First-principles data

We ran GFN1-xTB (tight binding) on GeSi4C5 (I-4m2) (+1.2% uniaxial strain along [110]) and found that its mean electron effective mass is 0.42 m_e.